Calculations on HfMoO₄ (space group No. 141) with r2SCAN+U yield a magnetic moment of 0.33 μB/atom.
Calculations on CaNi₄O₈ (space group No. 166) with r²SCAN yield a bulk modulus of 108 GPa.
With r2SCAN+rVV10, we obtain for Rh₄Sc₅Si₆(012) surface (space group No. 71) a surface energy of 1.93 J/m2.
Calculations on BaO₅Y₂Zn (space group No. 62) with r²SCAN yield a density of 6.14 g/cm³, an energy above competing phases of 1 meV/atom and a cohesive energy of 6.05 eV/atom.
With r2SCAN+D4, we obtain for rhombohedral antimony telluride a density of 6.28 g/cm³ and an energy above competing phases of -36 meV/atom. Experiment gives it a density of 6.52 g/cm³.
With r²SCAN, we obtain for Ge₂Sc₂Zn (space group No. 127) a resistivity at 300 K of a square wire 8 nm wide in r2SCAN, with any correction for spin-orbit coupling of 61.5 μΩ cm, a Drude lifetime of the electrons at 300 K in r2SCAN, with any correction for spin-orbit coupling of 13.2 fs, a phonon-limited resistivity at 77 K by Ziman's formula of 5.80 μΩ cm, a plasma energy in r2SCAN, with any correction for spin-orbit coupling of 3.10 eV, a rise of the phonon-limited resistivity with temperature at 300 K in r2SCAN, with any correction for spin-orbit coupling of 0.367 % per K and a ratio of the highest to the lowest resistivity by direction in r2SCAN, with any correction for spin-orbit coupling of 1.13.
With HSE, we obtain for AgLa₄Te₃ (space group No. 221) a computed band gap of 0.00 eV.
Calculations on S₄Sc₂Sr (space group No. 62) with r2SCAN+rVV10 yield a lattice thermal conductivity along a at 300 K by the Boltzmann equation in r2SCAN of 3.11 W/(m K), a lattice thermal conductivity along b at 300 K by the Boltzmann equation in r2SCAN of 6.51 W/(m K), a lattice thermal conductivity along c at 300 K by the Boltzmann equation in r2SCAN of 3.01 W/(m K), a free path beyond which half of the heat is carried at 300 K by the Boltzmann equation in r2SCAN of 26.8 nm, a mean lattice thermal conductivity with one isotope of each element at 300 K by the Boltzmann equation in r2SCAN of 4.24 W/(m K) and a share of the heat-carrying phonons' scattering that is by four-phonon collisions at 300 K by the Boltzmann equation in r2SCAN of 5.2 %.